DFT results

When tetragonal MgMnCu<sub>4</sub>Ga<sub>2</sub> (P4/mmm) is calculated with DFT (r2SCAN), the resistivity times mean free path along worst axis is 14.2 ×10⁻¹⁶ Ω m² and the spin polarisation of current is 50 %.
When orthorhombic Ba<sub>4</sub>PdSi<sub>3</sub> (Pmm2) is calculated with DFT (r2SCAN), the resistivity times mean free path along worst axis is 253 ×10⁻¹⁶ Ω m².
We ran DFT (r2SCAN) on hexagonal Hf<sub>2</sub>TaAlB<sub>8</sub> (P6/mmm) and found that its resistivity times mean free path along worst axis is 24.4 ×10⁻¹⁶ Ω m².
We ran DFT (r2SCAN) on orthorhombic Ca<sub>2</sub>FeRhSn<sub>4</sub> (Amm2) and found that its resistivity times mean free path along worst axis is 31.0 ×10⁻¹⁶ Ω m² and its spin polarisation of current is 41 %.
We ran DFT (r2SCAN) on TaNi15Cu4 (P4/mmm) and found that its resistivity times mean free path along worst axis is 23.6 ×10⁻¹⁶ Ω m² and its spin polarisation of current is 29 %.
When Ba2Zn2SnAs4 (C2/m) is calculated with r2SCAN+rVV10, the resistivity times mean free path along worst axis is 901 ×10⁻¹⁶ Ω m².
When tetragonal CaSn<sub>3</sub> (P4mm) is calculated with DFT (r2SCAN), the resistivity times mean free path along worst axis is 37.4 ×10⁻¹⁶ Ω m².
When orthorhombic Sc<sub>2</sub>CuZn<sub>3</sub> (Pmm2) is calculated with DFT (r2SCAN), the resistivity times mean free path along worst axis is 20.3 ×10⁻¹⁶ Ω m².